Computed values

luzonite (Cu3AsS4) was studied in r2SCAN+rVV10, where its Wulff shape elongation equals 1, its equilibrium crystal shape (ECS) flatness equals 1.03, its average surface energy of the equilibrium crystal shape equals 0.53 J/m^2, its energy of formation of a 5 nm nanocrystal equals -0.212 eV/atom, its equilibrium crystal shape (ECS) sphericity Ψ equals 0.94 and its {001} Wulff area fraction equals 0.6 %. Within r2SCAN, orthorhombic AuLaCaSi3 (Fmmm, #69) is found to have a Wulff shape elongation of 1.02, an equilibrium crystal shape (ECS) flatness of 1.02, an average surface energy of the equilibrium crystal shape of 0.98 J/m^2, an energy of formation of a 5 nm nanocrystal of -0.626 eV/atom and an equilibrium crystal shape (ECS) sphericity Ψ of 0.92. cubic OsCaRa2O6 (Fm-3m, #225) was studied in r2SCAN, where its Wulff shape elongation equals 1, its equilibrium crystal shape (ECS) flatness equals 1, its average surface energy of the equilibrium crystal shape equals 1.025 J/m^2, its energy of formation of a 5 nm nanocrystal equals -2.353 eV/atom and its equilibrium crystal shape (ECS) sphericity Ψ equals 0.96. tetragonal Nb4TaSr2O9 (P4/mmm, #123) was studied in r2SCAN, where its Wulff shape elongation equals 1, its equilibrium crystal shape (ECS) flatness equals 1.115, its area fraction of the dominant facet family in the Wulff shape equals 37 %, its average surface energy of the equilibrium crystal shape equals 1.38 J/m^2, its energy of formation of a 5 nm nanocrystal equals -2.668 eV/atom and its equilibrium crystal shape (ECS) sphericity Ψ equals 0.89. Within r2SCAN, AlMo2C MAX phase is found to have a Wulff shape elongation of 1.33, an equilibrium crystal shape (ECS) flatness of 1, an area fraction of the dominant facet family in the Wulff shape of 45 %, an average surface energy of the equilibrium crystal shape of 2.16 J/m^2, an energy of formation of a 5 nm nanocrystal of 0.059 eV/atom and an equilibrium crystal shape (ECS) sphericity Ψ of 0.92. Within r2SCAN+rVV10, tetragonal WCaO4 (I41/a, #88) is found to have a Wulff shape elongation of 1, an equilibrium crystal shape (ECS) flatness of 1.15, an area fraction of the dominant facet family in the Wulff shape of 35 %, an average surface energy of the equilibrium crystal shape of 0.85 J/m^2, an energy of formation of a 5 nm nanocrystal of -2.827 eV/atom and an equilibrium crystal shape (ECS) sphericity Ψ of 0.95. Within r2SCAN, orthorhombic TiGd2O5 (Pnma, #62) is found to have a Wulff shape elongation of 1.21, an equilibrium crystal shape (ECS) flatness of 1.13, an area fraction of the dominant facet family in the Wulff shape of 51 %, an average surface energy of the equilibrium crystal shape of 1.005 J/m^2, an energy of formation of a 5 nm nanocrystal of -3.546 eV/atom and an equilibrium crystal shape (ECS) sphericity Ψ of 0.88. Within r2SCAN, hexagonal GaSrGe (P63/mmc, #194) is found to have a Wulff shape elongation of 1, an equilibrium crystal shape (ECS) flatness of 1, an average surface energy of the equilibrium crystal shape of 0.59 J/m^2, an energy of formation of a 5 nm nanocrystal of -0.512 eV/atom, an equilibrium crystal shape (ECS) sphericity Ψ of 0.89 and a {0001} Wulff area fraction of 0.7 %. triclinic Zr15N16 (P-1, #2) was studied in r2SCAN+rVV10, where its Wulff shape elongation equals 1, its equilibrium crystal shape (ECS) flatness equals 1.02, its area fraction of the dominant facet family in the Wulff shape equals 32.9 %, its average surface energy of the equilibrium crystal shape equals 1.83 J/m^2, its energy of formation of a 5 nm nanocrystal equals -1.783 eV/atom and its equilibrium crystal shape (ECS) sphericity Ψ equals 0.82. Within r2SCAN, cubic Zr3YN4 (Pm-3m, #221) is found to have a Wulff shape elongation of 1, an equilibrium crystal shape (ECS) flatness of 1, an area fraction of the dominant facet family in the Wulff shape of 100 %, an average surface energy of the equilibrium crystal shape of 1.368 J/m^2, an energy of formation of a 5 nm nanocrystal of -1.752 eV/atom and an equilibrium crystal shape (ECS) sphericity Ψ of 0.81. Within r2SCAN, hexagonal Ru7Co (P-6m2, #187) is found to have a Wulff shape elongation of 1, an equilibrium crystal shape (ECS) flatness of 1.07, an average surface energy of the equilibrium crystal shape of 3.05 J/m^2, an energy of formation of a 5 nm nanocrystal of 0.389 eV/atom, an equilibrium crystal shape (ECS) sphericity Ψ of 0.96 and a {0001} Wulff area fraction of 12.7 %. Within r2SCAN, O3-ScNaO2 (R-3m, #166) is found to have a Wulff shape elongation of 1, an equilibrium crystal shape (ECS) flatness of 1.02, an area fraction of the dominant facet family in the Wulff shape of 91 %, an average surface energy of the equilibrium crystal shape of 0.89 J/m^2, an energy of formation of a 5 nm nanocrystal of -3.020 eV/atom and an equilibrium crystal shape (ECS) sphericity Ψ of 0.826. Within r2SCAN+rVV10, tetragonal Ag2KSbS4 (I-42m, #121) is found to have a Wulff shape elongation of 1, an equilibrium crystal shape (ECS) flatness of 1.08, an area fraction of the dominant facet family in the Wulff shape of 44 %, an average surface energy of the equilibrium crystal shape of 0.33 J/m^2, an energy of formation of a 5 nm nanocrystal of -0.412 eV/atom and an equilibrium crystal shape (ECS) sphericity Ψ of 0.89. Within r2SCAN+rVV10, tetragonal CuSrGe3 (I4mm, #107) is found to have a Wulff shape elongation of 1.14, an equilibrium crystal shape (ECS) flatness of 1, an area fraction of the dominant facet family in the Wulff shape of 46 %, an average surface energy of the equilibrium crystal shape of 0.889 J/m^2, an energy of formation of a 5 nm nanocrystal of -0.225 eV/atom and an equilibrium crystal shape (ECS) sphericity Ψ of 0.95. Within r2SCAN+rVV10, tetragonal InZn2AgPo4 (I-42m, #121) is found to have a Wulff shape elongation of 1, an equilibrium crystal shape (ECS) flatness of 1.05, an area fraction of the dominant facet family in the Wulff shape of 56 %, an average surface energy of the equilibrium crystal shape of 0.35 J/m^2, an energy of formation of a 5 nm nanocrystal of -0.099 eV/atom and an equilibrium crystal shape (ECS) sphericity Ψ of 0.92. tetragonal Ni4Mn (I4/m, #87) was studied in r2SCAN, where its Wulff shape elongation equals 1.01, its equilibrium crystal shape (ECS) flatness equals 1, its average surface energy of the equilibrium crystal shape equals 2.15 J/m^2, its energy of formation of a 5 nm nanocrystal equals 0.081 eV/atom and its equilibrium crystal shape (ECS) sphericity Ψ equals 0.94. Within r2SCAN+rVV10, tetragonal Ga5CoZr (P4/mmm, #123) is found to have a Wulff shape elongation of 1, an equilibrium crystal shape (ECS) flatness of 1.07, an average surface energy of the equilibrium crystal shape of 1.369 J/m^2, an energy of formation of a 5 nm nanocrystal of -0.256 eV/atom and an equilibrium crystal shape (ECS) sphericity Ψ of 0.93. La4Bi2O (I4/mmm) was studied in r2SCAN+rVV10, where its Wulff shape elongation equals 1, its equilibrium crystal shape (ECS) flatness equals 1.365, its average surface energy of the equilibrium crystal shape equals 0.73 J/m^2 and its energy of formation of a 5 nm nanocrystal equals -1.430 eV/atom. Within r2SCAN, orthorhombic AlPt3Fe2 (Cmmm, #65) is found to have a Wulff shape elongation of 1.02, an equilibrium crystal shape (ECS) flatness of 1.01, an average surface energy of the equilibrium crystal shape of 1.71 J/m^2, an energy of formation of a 5 nm nanocrystal of -0.383 eV/atom and an equilibrium crystal shape (ECS) sphericity Ψ of 0.90. Within r2SCAN+rVV10, hexagonal Nb2Zr3Ge3 (P63/mcm, #193) is found to have a Wulff shape elongation of 1, an equilibrium crystal shape (ECS) flatness of 1.03, an area fraction of the dominant facet family in the Wulff shape of 39 %, an average surface energy of the equilibrium crystal shape of 2.26 J/m^2, an energy of formation of a 5 nm nanocrystal of -0.501 eV/atom and an equilibrium crystal shape (ECS) sphericity Ψ of 0.96. Within r2SCAN+rVV10, PtTe5 (P2/m) is found to have a Wulff shape elongation of 1.14, an equilibrium crystal shape (ECS) flatness of 1.4, an area fraction of the dominant facet family in the Wulff shape of 40 %, an average surface energy of the equilibrium crystal shape of 0.343 J/m^2, an energy of formation of a 5 nm nanocrystal of -0.088 eV/atom and an equilibrium crystal shape (ECS) sphericity Ψ of 0.87. tetragonal Hf3Si (P42/n, #86) was studied in r2SCAN, where its Wulff shape elongation equals 1, its equilibrium crystal shape (ECS) flatness equals 1.01, its area fraction of the dominant facet family in the Wulff shape equals 21 %, its average surface energy of the equilibrium crystal shape equals 2.13 J/m^2, its energy of formation of a 5 nm nanocrystal equals -0.228 eV/atom and its equilibrium crystal shape (ECS) sphericity Ψ equals 0.97. Within r2SCAN, monoclinic Zr2Hf2C3 (C2/m, #12) is found to have a Wulff shape elongation of 1, an equilibrium crystal shape (ECS) flatness of 1.09, an area fraction of the dominant facet family in the Wulff shape of 59 %, an average surface energy of the equilibrium crystal shape of 1.96 J/m^2, an energy of formation of a 5 nm nanocrystal of -0.691 eV/atom and an equilibrium crystal shape (ECS) sphericity Ψ of 0.84. orthorhombic Ta4SiTe4 (Pbam, #55) was studied in r2SCAN+rVV10, where its Wulff shape elongation equals 8.36, its equilibrium crystal shape (ECS) flatness equals 1.068, its area fraction of the dominant facet family in the Wulff shape equals 56 %, its average surface energy of the equilibrium crystal shape equals 0.23 J/m^2, its energy of formation of a 5 nm nanocrystal equals -0.502 eV/atom and its equilibrium crystal shape (ECS) sphericity Ψ equals 0.61. Within r2SCAN, tetragonal RuCaPF (P4/nmm, #129) is found to have a Wulff shape elongation of 1, an equilibrium crystal shape (ECS) flatness of 1.346, an area fraction of the dominant facet family in the Wulff shape of 31 %, an average surface energy of the equilibrium crystal shape of 1.24 J/m^2, an energy of formation of a 5 nm nanocrystal of -2.083 eV/atom and an equilibrium crystal shape (ECS) sphericity Ψ of 0.93. SnAs2 (Pa-3) was studied in r2SCAN+rVV10, where its Wulff shape elongation equals 1, its equilibrium crystal shape (ECS) flatness equals 1, its area fraction of the dominant facet family in the Wulff shape equals 54 %, its average surface energy of the equilibrium crystal shape equals 0.509 J/m^2, its energy of formation of a 5 nm nanocrystal equals 0.049 eV/atom and its equilibrium crystal shape (ECS) sphericity Ψ equals 0.93. orthorhombic Au4Pd3 (Immm, #71) was studied in r2SCAN+rVV10, where its Wulff shape elongation equals 1.04, its equilibrium crystal shape (ECS) flatness equals 1, its average surface energy of the equilibrium crystal shape equals 1.626 J/m^2, its energy of formation of a 5 nm nanocrystal equals 0.107 eV/atom and its equilibrium crystal shape (ECS) sphericity Ψ equals 0.93. Li2HgGeSe4 (I-42m) was studied in r2SCAN+rVV10 (remark: with most of the surface rearranged), where its Wulff shape elongation equals 1.01, its equilibrium crystal shape (ECS) flatness equals 1, its area fraction of the dominant facet family in the Wulff shape equals 62 %, its average surface energy of the equilibrium crystal shape equals 0.47 J/m^2, its energy of formation of a 5 nm nanocrystal equals -0.653 eV/atom and its equilibrium crystal shape (ECS) sphericity Ψ equals 0.93. NbMn2Pd9 (P4/mmm) was studied in r2SCAN, where its Wulff shape elongation equals 1, its equilibrium crystal shape (ECS) flatness equals 1.1, its average surface energy of the equilibrium crystal shape equals 1.725 J/m^2, its energy of formation of a 5 nm nanocrystal equals -0.204 eV/atom and its equilibrium crystal shape (ECS) sphericity Ψ equals 0.95. rhombohedral ordered Hf0.5Zr0.5N (R-3m, #166) was studied in r2SCAN+rVV10, where its Wulff shape elongation equals 1.01, its equilibrium crystal shape (ECS) flatness equals 1, its area fraction of the dominant facet family in the Wulff shape equals 92 %, its average surface energy of the equilibrium crystal shape equals 1.97 J/m^2, its energy of formation of a 5 nm nanocrystal equals -1.797 eV/atom and its equilibrium crystal shape (ECS) sphericity Ψ equals 0.83. BiIn3Te2 (I4/mmm) was studied in r2SCAN+rVV10, where its Wulff shape elongation equals 1.1, its equilibrium crystal shape (ECS) flatness equals 1, its average surface energy of the equilibrium crystal shape equals 0.44 J/m^2 and its energy of formation of a 5 nm nanocrystal equals -0.165 eV/atom. cubic GaIrLi2 (F-43m, #216) was studied in r2SCAN, where its Wulff shape elongation equals 1, its equilibrium crystal shape (ECS) flatness equals 1, its area fraction of the dominant facet family in the Wulff shape equals 89.6 %, its average surface energy of the equilibrium crystal shape equals 0.99 J/m^2, its energy of formation of a 5 nm nanocrystal equals -0.337 eV/atom and its equilibrium crystal shape (ECS) sphericity Ψ equals 0.88.